silver indium sulfide in Fdd2, neutral native In interstitial, referenced to the elemental phases, 32 atoms per supercell, biaxial ε∥ = -1% in (110) by PBEsol => energy of formation 2.23 eV
Cd3S2Se in P3m1, neutral native Cd interstitial, 36-site supercell, all Δμ = 0 relative to the elemental phases by PBE+D3 => energy of formation 1.94 eV
ordered Ge0.125Si0.875 in R3, neutral Si-site vacancy (site 3 of 3), silicon-rich, 32 atoms/cell by vdW-DF-C09 (remark: doubtful: it includes the strain energy of another functional's geometry) => energy of formation 1.28 eV
cubic Laves phase Pd2Ca, neutral Pd-site vacancy, palladium-rich, 24 atoms/cell by PBE (remark: doubtful: it includes the strain energy of another functional's geometry) => energy of formation 1.57 eV
PbInTa6 in Pm-3, neutral Pb-site vacancy, 32-site supercell, all Δμ = 0 relative to the elemental phases by PBE => energy of formation 2.56 eV
TiPdSi2 in Pmn21, neutral Ti-on-Si antisite (next to 4 Pd, 4 Si and 3 Ti), 32-atom cell, from the pure elements by PBE (remark: doubtful: it includes the strain energy of another functional's geometry) => energy of formation -0.29 eV
ordered Hf0.5Ti0.5O2 in C2/m, neutral Hf-site vacancy, 36-site supercell, all Δμ = 0 relative to the elemental phases by PBE (remark: doubtful) => energy of formation 13.75 eV
SnSi4C5 in Cm, neutral Si interstitial, 30-atom cell, from the pure elements by PBE (remark: doubtful: it includes the strain energy of another functional's geometry) => energy of formation 9.17 eV